Calculated properties

- La2Y3LuO9 (P3m1): SevenNet-0 (machine-learned potential) compression modulus 129 GPa
- Ag-Cu compound Ag₅Cu₂ (#139): MACE-MPA-0 (machine-learned potential) compression modulus 90 GPa
- La-Hf-Sc compound La₆HfSc₂ (#12), C2/m ordering, 67% unlike pairs: SevenNet-0 (machine-learned potential) compression modulus 33 GPa
- LuZnSn2 (P4/nmm): PET-OMAD-S (machine-learned potential) compression modulus 74 GPa
- strontium lanthanum niobium oxide Sr₂LaNbO₆ (#12), in the Ba₂LaNbO₆ lattice: SevenNet-l3i5+D3(BJ) (machine-learned potential) compression modulus 93 GPa
- BaSrMgGa2P4 (Cm): SevenNet-l3i5 (machine-learned potential) compression modulus 47 GPa
- yttrium thallium selenide YTlSe₂ (#166), in the ScTlSe₂ lattice: PBEsol compression modulus 68 GPa
- titanium zirconium tin selenide TiZrSnSe₆ (#149): rev-vdW-DF2 compression modulus 33 GPa
- Y-Rh-Ga-Pb compound YRh₂GaPb (#129): PBEsol compression modulus 119 GPa
- titanium zirconium oxide Ti₂Zr₂O (#123), in the Hf₂Zr₂O lattice: SevenNet-0 (machine-learned potential) compression modulus 67 GPa
- Ni₂GeS₄ (#227): r2SCAN compression modulus 97 GPa
- Y-Rh-Al compound YRh₂Al₂ (#139), in the YCo₂Al₂ lattice: MACE-MPA-0 (machine-learned potential) compression modulus 205 GPa
- AlGaSb₂O₈ (#8): MACE-MPA-0 (machine-learned potential) compression modulus 156 GPa
- AlS (Pnnm): PBEsol compression modulus 30 GPa
- titanium tin oxide TiSn₂O₆ (#162), in the ZrSn₂O₆ lattice: MACE-MPA-0 (machine-learned potential) compression modulus 123 GPa
- Ba-Ag compound BaAg₂ (#65): PBEsol compression modulus 42 GPa